Calculated properties

crystal & case & method & remark & result \\
\hline
SiHCl_ad → SiCl_ad + H_ad on PtSi (011) (Si-terminated, axes b < a < c) & - & harmonic transition-state theory on optB88-vdW//rev-vdW-DF2 & the same calculation in rev-vdW-DF2 missed its lab check on barriers & log10(kf/s⁻¹) at 200 °C 8.3; log10(kf/s⁻¹) at 300 °C 9.2; log10(kf/s⁻¹) at 400 °C 9.8; log10 kb (s⁻¹ per site, unit coverages) at 300 °C 5.5 \\
the reaction Al(C2H5)(CH3)* → Al(CH3)* + C2H5* on Al-terminated Al3Ti(110) & - & harmonic transition-state theory on RPBE//rev-vdW-DF2 & no saddle, as the path falls straight to the products & log10(kf/s⁻¹) at 200 °C 11.3; log10(kf/s⁻¹) at 300 °C 11.4; log10(kf/s⁻¹) at 400 °C 11.5; log10 kb (s⁻¹ per site, unit coverages) at 300 °C 10.1 \\
reaction Ti(N(CH3)2)(NH)* → Ti(HN(CH3)2)N* on N/Ti-terminated TiN(100) & - & harmonic transition-state theory on optB88-vdW//rev-vdW-DF2 & the same calculation in rev-vdW-DF2 missed its lab check on barriers & log10(kf/s⁻¹) at 200 °C -8.5; log10(kf/s⁻¹) at 300 °C -4.7; log10(kf/s⁻¹) at 400 °C -2.0; log10 of the reverse rate coefficient in s⁻¹ at 300 °C 6.3 \\
the reaction cyclo[CH2CH2CHCHCH]* → CpH* + H* on Mo(321) & - & harmonic transition-state theory on r²SCAN+rVV10//rev-vdW-DF2 & the same calculation in rev-vdW-DF2 missed its lab check on barriers & log10(kf/s⁻¹) at 200 °C 10.1; log10(kf/s⁻¹) at 300 °C 10.5; log10(kf/s⁻¹) at 400 °C 10.8; log10 kb (s⁻¹ per site, unit coverages) at 300 °C 4.8 \\
H transfer from adsorbed CH2CHC to the Si/Ti-terminated C54-TiSi2(131) surface (unit cell with a < b < c) to give CHCHC* and H* & - & harmonic transition-state theory on r²SCAN+rVV10//rev-vdW-DF2 & the same calculation in rev-vdW-DF2 missed its lab check on barriers; the barrier may be too low, as DFT didn't follow the whole path & log10(kf/s⁻¹) at 200 °C 2.7; log10(kf/s⁻¹) at 300 °C 4.4; log10(kf/s⁻¹) at 400 °C 5.6; log10 kb (s⁻¹ per site, unit coverages) at 300 °C 5.9 \\
dissociation of adsorbed COOH into adsorbed CO2 and H on the Co/Si-terminated CoSi2(110) surface & - & harmonic transition-state theory on rev-vdW-DF2 & this method missed its lab check on barriers & log10(kf/s⁻¹) at 200 °C 5.2; log10(kf/s⁻¹) at 300 °C 6.5; log10(kf/s⁻¹) at 400 °C 7.5; log10 kb (s⁻¹ per site, unit coverages) at 300 °C 5.0 \\
the reaction CH3CHCHC* → CH2CHCHC* + H* on Si-terminated NbSi2(10-12) & - & harmonic transition-state theory on r²SCAN+rVV10//rev-vdW-DF2 & the same calculation in rev-vdW-DF2 missed its lab check on barriers & log10(kf/s⁻¹) at 200 °C -0.2; log10(kf/s⁻¹) at 300 °C 2.1; log10(kf/s⁻¹) at 400 °C 3.8; log10 kb (s⁻¹ per site, unit coverages) at 300 °C 3.7 \\
dissociation of adsorbed CH3CCHC into adsorbed CH2CCHC and H on the Ni/Si-terminated NiSi(111) surface & - & harmonic transition-state theory on rev-vdW-DF2 & this method missed its lab check on barriers & log10(kf/s⁻¹) at 200 °C -0.2; log10(kf/s⁻¹) at 300 °C 1.9; log10(kf/s⁻¹) at 400 °C 3.4; log10 kb (s⁻¹ per site, unit coverages) at 300 °C 3.2 \\
reaction Si(CH3)3(N(C(CH3)(NCH(CH3)2))(CH(CH3)2))* → Si(CH3)2(N(C(CH3)(NCH(CH3)2))(CH(CH3)2))* + CH3* on Cu(111) & - & harmonic transition-state theory on r²SCAN+rVV10//rev-vdW-DF2 & the same calculation in rev-vdW-DF2 missed its lab check on barriers; the surface itself rearranges & log10(kf/s⁻¹) at 200 °C -11.3; log10(kf/s⁻¹) at 300 °C -7.5; log10(kf/s⁻¹) at 400 °C -4.7; log10 kb (s⁻¹ per site, unit coverages) at 300 °C -7.2; log₁₀ of the surface reaction probability per collision from the gas phase at 300 °C -16.0 \\
reaction Ru(C2H5)Cp(CO)2* → Ru(C2H4)Cp(CO)2* + H* on Ru(0001) precovered with 1.9 (Cp) per nm² & A = 1.59 nm² & harmonic transition-state theory on optB88-vdW//rev-vdW-DF2 & the same calculation in rev-vdW-DF2 missed its lab check on clean surfaces' barriers; may be too fast, as any rise to the separated fragments isn't counted & log10(kf/s⁻¹) at 200 °C 4.4; log10(kf/s⁻¹) at 300 °C 5.9; log10(kf/s⁻¹) at 400 °C 7.0; log10(reaction probability per collision from the gas) at 300 °C, site blocking by the layer ignored 0.0 \\
dissociation of adsorbed CH2CHC(O)CHCCHC into adsorbed CHCHC(O)CHCCHC and H on Ni(111) & - & harmonic transition-state theory on optB88-vdW//rev-vdW-DF2 & the same calculation in rev-vdW-DF2 missed its lab check on barriers & log10(kf/s⁻¹) at 200 °C 4.0; log10(kf/s⁻¹) at 300 °C 5.6; log10(kf/s⁻¹) at 400 °C 6.7; log10 kb (s⁻¹ per site, unit coverages) at 300 °C 6.5 \\
step Co(CH3N(CH2)CH2CH2N(CH3)CH3)* → Co* + CH3N(CH2)CH2CH2N(CH3)CH3* on the Al/Co-terminated CoAl(110) surface & - & harmonic transition-state theory on rev-vdW-DF2 & this method missed its lab check on barriers; the program warned about an electronic state; DFT didn't follow the whole path; the saddle is mainly another motion than the bond's breaking & log10(kf/s⁻¹) at 200 °C -1.9; log10(kf/s⁻¹) at 300 °C 0.8; log10(kf/s⁻¹) at 400 °C 2.8; log10 kb (s⁻¹ per site, unit coverages) at 300 °C 3.3 \\
the reaction Al(CH3CH(CH2)CH3)Cl* → AlCl* + CH3CH(CH2)CH3* on Al-terminated θ-CuAl2(001) & - & harmonic transition-state theory on rev-vdW-DF2 & this method missed its lab check on barriers & log10(kf/s⁻¹) at 200 °C 6.3; log10(kf/s⁻¹) at 300 °C 7.4; log10(kf/s⁻¹) at 400 °C 8.2; log10 kb (s⁻¹ per site, unit coverages) at 300 °C 10.1 \\
dissociation of adsorbed BF2 into adsorbed BF and F on Rh(111) & - & harmonic transition-state theory on r²SCAN+rVV10//rev-vdW-DF2 & the same calculation in rev-vdW-DF2 missed its lab check on barriers; the slab's lower magnetic state isn't used & log10(kf/s⁻¹) at 200 °C 3.5; log10(kf/s⁻¹) at 300 °C 5.1; log10(kf/s⁻¹) at 400 °C 6.2; log10 kb (s⁻¹ per site, unit coverages) at 300 °C 8.0 \\
the reaction AlH(acac)* → Al(acac)* + H* on Al/Rh-terminated RhAl(110) & acac: acetylacetonate & harmonic transition-state theory on optB88-vdW//rev-vdW-DF2 & the same calculation in rev-vdW-DF2 missed its lab check on barriers; an earlier saddle may be higher & log10(kf/s⁻¹) at 200 °C 13.0; log10(kf/s⁻¹) at 300 °C 13.1; log10(kf/s⁻¹) at 400 °C 13.1; log10 kb (s⁻¹ per site, unit coverages) at 300 °C 12.7 \\
reaction W(N(CH3)2)* + H* → W* + HN(CH3)2* on W(110) & - & harmonic transition-state theory on optB88-vdW//rev-vdW-DF2 & the same calculation in rev-vdW-DF2 missed its lab check on barriers; the saddle is only one stage's, and another may be higher; DFT didn't follow the whole path & 200 °C forward rate constant per site at unit coverages, log10(k/s⁻¹) -0.5; 300 °C forward rate constant per site at unit coverages, log10(k/s⁻¹) 2.0; 400 °C forward rate constant per site at unit coverages, log10(k/s⁻¹) 3.7; log10 kb (s⁻¹ per site, unit coverages) at 300 °C 8.1 \\
the reaction CHCHC* → CHC* + CH* on Al/Sc-terminated Al3Sc(111) & - & harmonic transition-state theory on RPBE//rev-vdW-DF2 & the saddle has no imaginary mode on a rigid slab & log10(kf/s⁻¹) at 200 °C -0.6; log10(kf/s⁻¹) at 300 °C 2.0; log10(kf/s⁻¹) at 400 °C 3.8; log10 kb (s⁻¹ per site, unit coverages) at 300 °C 8.4 \\
elementary step CH3NH* + * → CH3N* + H* on RuAl(100) with Al termination & - & harmonic transition-state theory on optB88-vdW//rev-vdW-DF2 & the same calculation in rev-vdW-DF2 missed its lab check on barriers & log10(kf/s⁻¹) at 200 °C 0.6; log10(kf/s⁻¹) at 300 °C 2.9; log10(kf/s⁻¹) at 400 °C 4.6; log10 kb (s⁻¹ per site, unit coverages) at 300 °C 6.1 \\
reaction Si2* → 2 Si* on Si-terminated tetragonal WSi2(112) & - & harmonic transition-state theory on rev-vdW-DF2 & this method missed its lab check on barriers; the surface itself rearranges; the saddle has no imaginary mode on a rigid slab & log10(kf/s⁻¹) at 200 °C 10.4; log10(kf/s⁻¹) at 300 °C 10.8; log10(kf/s⁻¹) at 400 °C 11.1 \\
reaction Ir(EtCp)(CO)2* + O* → Ir(EtCp)(CO)* + CO2* on Ir(111) & - & harmonic transition-state theory on optB88-vdW//rev-vdW-DF2 & the same calculation in rev-vdW-DF2 missed its lab check on barriers; only an estimate, as no saddle converged & 200 °C forward rate constant per site at unit coverages, log10(k/s⁻¹) 7.2; 300 °C forward rate constant per site at unit coverages, log10(k/s⁻¹) 8.4; 400 °C forward rate constant per site at unit coverages, log10(k/s⁻¹) 9.3; log10 kb (s⁻¹ per site, unit coverages) at 300 °C 7.3 \\
reaction (Cp)* → cyclo[CCHCHCHCH]* + H* on Si-terminated MnP-type RhSi(011) (axes b < a < c) & - & harmonic transition-state theory on r²SCAN+rVV10//rev-vdW-DF2 & the same calculation in rev-vdW-DF2 missed its lab check on barriers; the barrier may be too low, as DFT didn't follow the whole path & log10(kf/s⁻¹) at 200 °C 0.2; log10(kf/s⁻¹) at 300 °C 2.4; log10(kf/s⁻¹) at 400 °C 3.9; log10 kb (s⁻¹ per site, unit coverages) at 300 °C 3.7 \\
elementary step SiF2I* + * → SiF2* + I* on TaSi2(10-12) with Si termination & - & harmonic transition-state theory on r²SCAN+rVV10//rev-vdW-DF2 & the same calculation in rev-vdW-DF2 missed its lab check on barriers & log10(kf/s⁻¹) at 200 °C 11.2; log10(kf/s⁻¹) at 300 °C 11.5; log10(kf/s⁻¹) at 400 °C 11.7 \\
reaction Ta(N(CH3)2)* + H* → Ta* + HN(CH3)2* on Al-terminated Al3Ta(110) & - & harmonic transition-state theory on r²SCAN+rVV10//rev-vdW-DF2 & the same calculation in rev-vdW-DF2 missed its lab check on barriers; the saddle is only one stage's, and another may be higher; DFT didn't follow the whole path & 200 °C forward rate constant per site at unit coverages, log10(k/s⁻¹) -2.5; 300 °C forward rate constant per site at unit coverages, log10(k/s⁻¹) 0.1; 400 °C forward rate constant per site at unit coverages, log10(k/s⁻¹) 1.9; log10 kb (s⁻¹ per site, unit coverages) at 300 °C 7.0 \\
reaction CoCl2* + SiH3* → CoCl* + SiH3Cl* on the Co/Si-terminated CoSi(100) surface & - & harmonic transition-state theory on RPBE//rev-vdW-DF2 & - & 200 °C forward rate constant per site at unit coverages, log10(k/s⁻¹) 5.3; 300 °C forward rate constant per site at unit coverages, log10(k/s⁻¹) 6.7; 400 °C forward rate constant per site at unit coverages, log10(k/s⁻¹) 7.6; log10 kb (s⁻¹ per site, unit coverages) at 300 °C 9.2 \\